Simulation summary

## InCdTiCl₆ (space group P312)
DFT-PBEsol results
formation energy from the elements: -1.3 eV atom⁻¹

## HgGeH6 (space group Fm-3m)
SevenNet-l3i5 (machine-learned potential) results
formation energy from the elements: 0.3 eV atom⁻¹